clean Cu(111), C atom (bonded to 3 H and Si; one of 3 alike) of intact adsorbed trimethyl(pyrrolidino)silane, surface concentration Γ = 0.67 nm⁻² by r²SCAN ΔSCF on r²SCAN+rVV10 geometries (remark: its lab check passed, but had no case like this) -> C 1s core-level binding energy relative to EF (calibrated against one experimental peak) 283.95 eV
OC(O)CFO adsorbed on Ir(100) by optB88-vdW//rev-vdW-DF2 (remark: the same calculation in rev-vdW-DF2 missed its lab check) -> ΔE_form (ref. H2O(g), CH4(g), HF(g), H2(g)) 3.52 eV
gaseous SbCl2(OSiMe3), name: dichloro(trimethylsiloxo)antimony by binary-encounter-Bethe (BEB) theory on Hartree-Fock orbitals with an ωB97M-V threshold (remark: not checked against measurements) -> total electron-impact ionization cross section at 12 eV 0.616 Å², total electron-impact ionization cross section at 15 eV 2.68 Å², total electron-impact ionization cross section at 20 eV 8.17 Å², total electron-impact ionization cross section at 30 eV 15.7 Å², total electron-impact ionization cross section at 50 eV 21.8 Å², total electron-impact ionization cross section at 70 eV 23.0 Å²
silicon carbide [No. 186], Nb on Si's site at the C core of the basal 90° Shockley partial, 4H polytype, Burgers vector 1/3⟨1-100⟩, line along ⟨11-20⟩, glide plane (0001), core structure: glide set, with the single-period reconstruction, one defect per 12.3 Å of line by r²SCAN (remark: this method missed its lab check in Si) -> Eb to the dislocation (Eb > 0 attractive), EF at midgap, q_core = 0, q_bulk = +1 1.81 eV, defect–dislocation binding energy for q = +1, positive for attraction 1.46 eV, defect–dislocation binding energy for q = 0, positive for attraction 2.29 eV, defect–dislocation binding energy for q = -1, positive for attraction 3.44 eV
HfZrO4 [Pc], N on O's site next to Y on Zr's site, polar orthorhombic phase, Hf and Zr in alternate (001) planes, charge +1, at a 3-fold site of O, C1 symmetry, local vibrational mode: the only one, mainly a stretch of O-N by PBEsol at r²SCAN's lattice (remark: its lab check passed, but had no case like this) -> harmonic wavenumber ν̃ 1068 cm⁻¹
low-k organosilicate cluster model Si(CH3)2O(SiH2O) (ring), Si-O bond of Si(CH3)2-O, aqueous cleavage by H3PO4, 3 additional explicit water molecules, 1 M etchant, associative mechanism by ωB97M-V/C-PCM//B3LYP-D4 (remark: this method missed its lab check; in ωB97M-V/SMD it lies below a neighboring minimum, so is no barrier from that side) -> Gibbs free energy change from the isolated reactants to the second transition state (involving 2 H transfers) at 25 °C 47.8 kJ mol⁻¹
monoclinic hafnium oxide [No. 14], W(Hf)–Sr(Hf) pair, q = -2, S = 1, approximate C1 symmetry by r²SCAN on HSE06 geometries -> total spin population on the Hf atoms 0.10 electrons, total spin population on the O atoms 0.46 electrons, total spin population on the Sr atoms 0.00 electrons, total spin population on the W atoms 1.44 electrons
oxygen vacancy (V_O) in the vicinity of the Si4O5N2/Si(001) interface, 0.3 Å into the amorphous Si4O5N2 from interface 1, total charge 0, reaction: Si-Si + H2S → Si-SH + H-Si by RPBE (remark: one path at one site in one model; not checked against measurements) -> ETS − EIS 2.27 eV, activation energy of the reverse reaction 1.83 eV, total-energy change from initial to final state 0.43 eV
TaC [Fm-3m], free-standing 1.74 nm thick (110) film, 11 atomic layers by PBEsol on rescaled r²SCAN geometries (remark: not checked against measurements) -> per-atom excess energy E_exc vs. bulk (0 K) 0.285 eV atom⁻¹, excess energy per unit nominal surface area at 0 K 3.60 J/m2
wurtzite GaN [P63mc], Ge on Ga's site next to a vacancy of N, charge +1, spin 1/2, about C3v symmetry, nucleus: Ga with 3 N at 1.94 Å, 3.19 Å from the atom with the most spin, mean of 3 alike by PBEsol on HSE06 geometries -> ⁶⁹Ga quadrupolar coupling constant CQ 44.0 MHz, N↑ − N↓ in the atom's Voronoi cell 0.085 electrons
Sn diffusion along the coincidence interface of Cu(111) with Ti(0001), matched at 4:3 surface cells, rotated by 30°, Ti strained by -0.6% and -0.6% by r²SCAN (remark: this method missed its lab check; an idealized interface) -> segregation energy relative to the most stable site in bulk Cu (negative = favourable) -0.25 eV
rutile SnO2 [P42/mnm], N on O's site next to Zn on Sn's site, charge 0, spin 1/2, about C1 symmetry, nucleus: Sn with 5 O at 2.03 to 2.08 Å and 1 N at 2.17 Å, 2.17 Å from the atom with the most spin by HSE (remark: the isotropic part lacks core polarization) -> A(¹¹⁹Sn) principal value (smallest in magnitude) 250 MHz, ¹¹⁹Sn hyperfine A-tensor eigenvalue with the second-largest absolute value 255 MHz, largest-magnitude principal value of the ¹¹⁹Sn hyperfine tensor 275 MHz
the reaction CH3CH(CH3)OH* → CH3CH(CH3)O* + H* on Ru(0001) precovered with 11.8 F per nm², 1.02 nm² cell by harmonic transition-state theory on optB88-vdW//rev-vdW-DF2 (remark: the same calculation in rev-vdW-DF2 missed its lab check on clean surfaces' barriers; may be too fast, as any rise to the separated fragments isn't counted) -> log10(k1/s⁻¹), forward step, T = 200 °C -7.9, log10(k1/s⁻¹), forward step, T = 300 °C -4.2, log10(k1/s⁻¹), forward step, T = 400 °C -1.5, log10 γ (reaction probability per gas-phase collision with the surface, no blocking by the layer, 300 °C) -7.8
initially bare Si(100), with buckled dimers (p(2×2)), then modified (added Br: 3.4 per nm²), recoil ejection of Br from the surface, kick along the outward normal to the Br atom, which has 1 Br-Si bond to the surface and is outermost, 1.18 nm² cell at 0 K, one trajectory after a recoil of 4.746 eV by r²SCAN molecular dynamics -> atomic-sphere magnetic moment of the Br at t = 16.28 fs 0.00 μB, atomic-sphere magnetic moment of the Br at t = 35.22 fs 0.00 μB, atomic-sphere magnetic moment of the Br at t = 58.12 fs 0.00 μB, atomic-sphere magnetic moment of the Br at t = 85.95 fs 0.31 μB, atomic-sphere magnetic moment of the Br at t = 121.72 fs 0.42 μB, atomic-sphere magnetic moment of the Br at t = 169.41 fs 0.45 μB
amorphous Ga-Zn-O with Ga:Zn = 5:1, Ga atom (neighbours O at 1.86, 1.87 and 1.93 Å; H at 1.53 Å; nearest metal Ga at 2.81 Å; 1.53 Å from the defect) at interstitial H (charge -1; as H on metal; nearest metals Ga at 1.5 Å, Zn at 2.2 Å, Ga at 2.7 Å, Ga at 3.0 Å and Ga at 3.3 Å) by r²SCAN ΔSCF (remark: not checked against measurements; a learned potential made the glass; usually not the lowest form at this charge; includes a lasting rearrangement of the glass; without the cell's charged background, about 0.2 eV higher per unit of positive charge) -> gallium 2p core-level binding energy minus its mean value in the film without defects 0.01 eV
aqueous species Pd(C10H12N2O8)²⁻, square planar, singlet, ligand bound by 2 amine N and 2 carboxyl O; ligand, in any protonation state: ethylenediaminetetraacetate by B3LYP-D4/C-PCM with no outer waters -> harmonic frequency of the highest-energy normal mode 3169 cm⁻¹
LiF (100), ligand transfer F* + AlF(CH3)2 → CH3* + AlF2(CH3), which hands CH3 to a top Li atom (originally bonded to 5 F), 1.18 nm² slab cell by rev-vdW-DF2//r²SCAN+rVV10 (remark: not checked against measurements) -> initial-state adsorption energy E_ads (negative values indicate binding) -1.30 eV, ΔE (separated reactants → separated products) 1.62 eV
rhenium [No. 194], free-standing 0.48 nm diameter [10-10] nanowire, longitudinal transport at 300 K, 6 atoms per period by r²SCAN (remark: not checked against measurements; magnetic here, unlike the bulk, perhaps spuriously; functionals differ widely on its moments; another spin state competes; another spin state is nearly tied, and may conduct very differently) -> ballistic-limit conductance (chemical potential shift Δμ = -0.2 eV) 1.96 G₀, ballistic-limit conductance (chemical potential shift Δμ = -0.1 eV) 2.09 G₀, ballistic-limit conductance (chemical potential shift Δμ = +0.1 eV) 1.33 G₀, ballistic-limit conductance (chemical potential shift Δμ = +0.2 eV) 1.01 G₀
wurtzite aluminum nitride, Li(Al) center, charge +1, spin 3/2, about C3v symmetry, nucleus: Al with 4 N at 1.87 to 1.92 Å, 1.92 Å from the atom with the most spin, mean of 3 alike by r²SCAN on HSE06 geometries (remark: the isotropic part lacks core polarization) -> isotropic hyperfine parameter a for ²⁷Al -8.06 MHz, axial part b of the aluminum-27 hyperfine interaction (A∥ = A_iso + 2b) 0.54 MHz
hydroxylated anatase TiO2(001) at a terminal OH coverage of 4.7 nm⁻², F atom (in F2HOTi; bonded to Ti; accepting an H bond from O; one of 2 alike) of the adsorbed product of the step O-TiF3* + H2O → O-TiF2(OH)* + HF (earlier: TiF4 binds at O-H and loses F as HF), surface concentration Γ = 0.78 nm⁻² by r²SCAN+rVV10 (remark: the real surface's full reconstruction is left out; the product may have lower forms) -> length of the F–Ti bond 1.82 Å, H···A hydrogen-bond length (accepted from O) 1.87 Å, height relative to the topmost heavy atom of the surface before adsorption 1.7 Å
SiH3CH3 adsorbed on Si-terminated TaSi2(10-12) precovered with 7.9 CH3O per nm², 1.53 nm² cell by rev-vdW-DF2 (remark: this method missed its lab check on clean surfaces; the surface itself rearranges; the layer rearranges into a lower form than its reference; an adsorbed state may be short-lived; it may split as it lands; the layer has a lower arrangement that the search missed; the search may have missed a lower arrangement of the layer; may include a further rebuilding of the surface) -> Ead (negative = bound) -0.26 eV
gas-phase oxidative addition NbCp(CO)3 + SiH2Cl2 → Nb(SiH2Cl)CpCl(CO)3 by ωB97X-D3(BJ) -> entropy change of the reaction at 298 K and 1 bar -182.0 J/(mol K), vibrational zero-point term in ΔrH 4.6 kJ mol⁻¹
C54-type TiSi2(001), clean and reconstructed, after F adsorption at 3.8 nm⁻², reaction 1/2 F2(g) → F(surface), 1.57 nm² slab cell by RPBE//r²SCAN+rVV10 (remark: not checked against measurements; a rebuilt layer, which a real surface needn't reach) -> ΔEr averaged over coverage from 0 to this value -4.20 eV, mean ΔE_rxn from 0.6 nm⁻² up to this coverage -4.25 eV
glassy Ga2O3, O atom (bonded to 3 Ga at 1.85 to 2.04 Å), defect-free, melt-quenched sample 8 by HSE06 on r²SCAN geometries (remark: such values missed their lab check; a learned potential made the glass) -> C_Q(¹⁷O) 5.84 MHz
Ti(CH3NCH2)(N(CH3)2) adsorbed on Si/Ti-terminated Ti5Si3(0001) by r²SCAN+rVV10//rev-vdW-DF2 (remark: the same calculation in rev-vdW-DF2 missed its lab check; run without spin, with rev-vdW-DF2's change with spin added; the program warned about an electronic state) -> formation energy relative to Ti(s), CH4(g), NH3(g) and H2(g) 0.44 eV
amorphous In-Zn oxide (In:Zn = 1:5), O atom (of a hydroxyl; neighbours Zn at 1.99 Å (which has 4 O), Zn at 2.15 Å (4 O), Zn at 2.18 Å (5 O); H at 0.997 Å; 1.0 Å from the defect) at interstitial H (charge +1; as a hydroxyl; nearest metals Zn at 2.2 Å, Zn at 2.4 Å, Zn at 2.6 Å, Zn at 2.7 Å and In at 2.8 Å), 1 eV broadening, energy scale calibrated to ZnO's measured peak by r²SCAN with half a core hole (remark: such values missed their lab check; a learned potential made the glass) -> oxygen K-edge XAS onset (0.25 Mb cross-section threshold) 533.68 eV, O K-edge absorption centroid position in the 528–548 eV window 539.91 eV, position of the 1st of 2 absorption peaks at the O K edge 537.0 eV, energy position of oxygen K-edge XANES peak 2 of 2 539.9 eV
the gas-phase protolysis SnCl4 + HBr → SnBrCl3 + HCl by transition-state theory with Eckart tunneling on ωB97M-V//ωB97X-D3(BJ) (remark: this method missed its lab check on rates) -> high-pressure-limit log₁₀(reaction efficiency per collision) at 100 °C -13.9, high-pressure-limit log₁₀(reaction efficiency per collision) at 200 °C -11.7, high-pressure-limit log₁₀(reaction efficiency per collision) at 300 °C -10.2, high-pressure-limit log₁₀(reaction efficiency per collision) at 400 °C -9.2
F-terminated α-Al2O3(0001) (10.2 F/nm²), reaction Al(NMe3)2* + 3 F* → Al vacancy + AlF3(NMe3)2(g) at a top Al atom (originally bonded to 3 F and 3 O), rebuilt surface, 1.37 nm² simulation cell by HSE06-D3(BJ)//r²SCAN+rVV10 (remark: not checked against measurements; a state may be metastable; the surface has many rebuilt forms, and lower ones may exist) -> ΔE_des of the etch product 3.75 eV
amorphous SiO2 with 2.1 OSiMe3 and 2.1 OH per nm², etch step (*O)3Si(OH) + HF(g) + NH3(g) → (*O)3SiF + H2O(g) + NH3(g) (HF replacing OH, with NH3 as the proton's relay), at the Si that starts bonded to O at 1.60, O at 1.61, O at 1.62 and O at 1.65 Å, whose 1.62 Å bond breaks, 1.45 nm² cell by HSE06-D3(BJ)//r²SCAN+rVV10 with a CCSD(T) cluster correction (remark: not checked against measurements; one patch of a glass that a learned potential made; one site of one small amorphous model) -> ΔE_rxn with reactants and products at infinite separation -0.10 eV, reaction energy from separated reactants to adsorbed products -1.20 eV, total desorption energy of the two gaseous products 1.11 eV
TS1 of aqueous Si-N bond scission by acid hydrolysis with H3O⁺ in the SiN cluster model Si(NHSiH3)(NH2)2-NH2, 3 further explicit waters, etchant at 1 mol/L, associative path; at this point: Si-O forms by ωB97M-V/SMD//B3LYP-D4 -> Wiberg bond index (WBI) for the Si-N bond to the departing group 0.80, intrinsic atomic orbital (IAO) charge of the departing nitrogen -1.00 e
gaseous PH(NEtMe)2, name: bis(ethylmethylamino)phosphine by ωB97M-V//ωB97X-D3(BJ) -> energy change on structural relaxation of the cation after vertical ionization -0.75 eV
Si3N4 on the polar faces of Al0.25Ga0.75N, N atom (bonded to 2 Al at 1.84 to 1.94 Å and 2 Ga at 1.90 to 1.91 Å; 4.6 Å from the defect's centre; 1.3 Å into the Al0.25Ga0.75N from the interface at the N face (000-1) of Al0.25Ga0.75N) at an N vacancy (charge +3; 5.8 Å into the Al0.25Ga0.75N from the interface at the N face (000-1) of Al0.25Ga0.75N) in a stack by PBEsol ΔSCF on HSE06 geometries (remark: atoms' shifts narrowly missed their lab check; one small model of the interface) -> N 1s core-level shift relative to the same atom in the defect-free structure 1.76 eV, N 1s binding-energy shift excluding final-state screening, vs. the same atom with no defect 1.62 eV, final-state relaxation contribution to the N 1s BE shift vs. the same atom with no defect 0.14 eV